Computed values

Task: estimate the DFT (PBEsol) result for TiSiGe (space group C2/m) (+2.4% biaxial strain in the (001) plane, other dimensions held).
Answer: density of states within about 0.4 eV of the Fermi level 0.376 states/eV per atom, energy relative to the unstrained cell 13.50 meV/atom and mean in-plane stress, positive in tension 6.271 GPa

Q: What does DFT (PBEsol) give for Ce4MnFe3Si4 (space group P-4m2)?
A: The density of states within about 0.4 eV of the Fermi level is 1.760 states/eV per atom.

Task: estimate the DFT (r2SCAN) result for EuSrO2 (space group P4/mmm).
Answer: density of states within about 0.4 eV of the Fermi level 0.395 states/eV per atom, spin polarisation near the Fermi level 82.71 % and largest spin moment on one atom 6.684 μB

Q: What does rSCAN give for TiV3O8 (space group Cm) (-2.4% biaxial strain in the (001) plane)?
A: The density of states within about 0.4 eV of the Fermi level is 0.251 states/eV per atom, the spin polarisation near the Fermi level is 99.66 % and the largest spin moment on one atom is 1.235 μB.

Experimentally, unstrained Mn3GaN (cubic, Pm-3m) has an ordered moment of 2.34 μB (for Mn, 4.2 K).
Task: estimate the DFT (PBEsol) result for Mn3GaN (space group P4/mmm) (-3% biaxial strain in the (001) plane) (remark: not the ground state).
Answer: density of states within about 0.4 eV of the Fermi level 0.929 states/eV per atom, largest spin moment on one atom 1.174 μB, energy relative to the unstrained cell 31.57 meV/atom and mean in-plane stress, positive in tension -17.08 GPa

Task: estimate the DFT (PBE) result for In6AlGaP8 (space group Amm2) (remark: doubtful).
Answer: density of states within about 0.4 eV of the Fermi level 0.429 states/eV per atom

Task: estimate the DFT (LDA) result for PdNiGeSi (space group Pm) (at 6 GPa).
Answer: density of states within about 0.4 eV of the Fermi level 0.278 states/eV per atom

Q: What does DFT (PBEsol) give for Ca3Ga8 (space group Immm) ((001) plane strained biaxially by +2%, remaining dimensions unchanged)?
A: The density of states within about 0.4 eV of the Fermi level is 0.362 states/eV per atom, the energy relative to the unstrained cell is 6.464 meV/atom and the mean in-plane stress, positive in tension is 2.229 GPa.

Task: estimate the DFT (PBE) result for Ni5Cu3Al4 (space group P3m1).
Answer: density of states within about 0.4 eV of the Fermi level 0.496 states/eV per atom

Task: estimate the DFT (PBEsol) result for Au10InBi (space group C2) (-1.5% biaxial strain in the (100) plane).
Answer: density of states within about 0.4 eV of the Fermi level 0.288 states/eV per atom, energy relative to the unstrained cell 4.488 meV/atom and mean in-plane stress, positive in tension -2.624 GPa

Q: What does PW91 give for Lu2ScTl9 (space group P-3m1)?
A: The density of states within about 0.4 eV of the Fermi level is 0.517 states/eV per atom.

Task: estimate the DFT (LDA) result for chromium nitride (space group I4/mmm) (-1.2% (001) biaxial strain) (remark: doubtful: the average over energy may be far from the value at the Fermi level itself, and can even change the other way).
Answer: density of states within about 0.4 eV of the Fermi level 0.806 states/eV per atom

Task: estimate the BLYP result for ScRh6C2S2 (space group Pm) (on the lattice of ScRh6C2Se2).
Answer: density of states within about 0.4 eV of the Fermi level 0.692 states/eV per atom

Task: estimate the WC result for palladium diselenide (space group Pa-3) (at 3 GPa).
Answer: density of states within about 0.4 eV of the Fermi level 0.553 states/eV per atom

Q: What does DFT (PBEsol) give for WMo5N6 (space group C2/m) ([010] axis strained by +2%, remaining dimensions unchanged)?
A: The density of states within about 0.4 eV of the Fermi level is 0.474 states/eV per atom, the energy relative to the unstrained cell is 7.355 meV/atom and the uniaxial stress, positive in tension is 11.61 GPa.

Q: What does PBE+D3(BJ) give for VSe2 (space group P-3m1) (+2.25% shear strain between [11-20] and [1-100])?
A: The density of states within about 0.4 eV of the Fermi level is 0.630 states/eV per atom, the largest spin moment on one atom is 0.492 μB and the shear stress is 1.297 GPa.